Simulation summary

With r2SCAN ΔSCF on r2SCAN+rVV10 geometries, we obtain for a surface Al atom (bonded to 3 O, and to N of the adsorbate; 0.4 Å above the adsorbate-free surface's top heavy atom) beside intact adsorbed SiMe3(NMe2) on clean (0001)-oriented α-Al$_{2}$O$_{3}$ surface (coverage 0.73 × 10¹⁴ cm⁻²) (remark: its lab check passed, but had no case like this) an E$_{B}$(Al 2p3/2) − E$_{B}$(substrate Al 2p3/2) of -0.55 eV, an initial-state term of ΔE$_{B}$(Al 2p3/2) relative to the substrate line of -0.79 eV and a final-state (screening) contribution to the Al 2p3/2 binding energy shift from the substrate line of 0.24 eV.